Simulation summary

ruthenium (Ru) (No. 194), germanium on the ruthenium sublattice at the γ$_{us}$ configuration for (0001) slip by 1/3[1-100] by RPBE on r²SCAN geometries (remark: not checked against measurements; the reference site may not be converged) => ΔE$_{seg}$ (site adjacent to the fault plane, nearest position, negative = segregation favored) -0.576 eV
tungsten (W) (No. 229), substitutional V solute on the W site at a coherent (112) twin boundary by RPBE on r²SCAN geometries (remark: not checked against measurements) => ΔE$_{seg}$ (site adjacent to the fault plane, nearest position, negative = segregation favored) 0.159 eV, segregation energy at the lowest-energy site near the fault (negative = bound) 0.085 eV
germanium (Ge) (No. 227), substitutional In on the Ge site at the (111) extrinsic stacking fault, q = 0, impurity together with the carrier it contributes, as at high dopant concentration by r²SCAN (VASP) (remark: not checked against measurements) => ΔE$_{seg}$ (site adjacent to the fault plane, nearest position, negative = segregation favored) -0.032 eV, segregation energy at the lowest-energy site near the fault (negative = bound) -0.057 eV
substitutional Ge at the Co site 3.0 Å below the Co/Si-terminated CoSi(100) surface by RPBE on rescaled rev-vdW-DF2 geometries (remark: the same calculation in rev-vdW-DF2 missed its lab check on pure metals; metastable, as a structure with a displaced host atom lies over 1 eV lower) => solute segregation energy (zero at the corresponding site 4.3 Å deep, negative where this site is more stable) -0.60 eV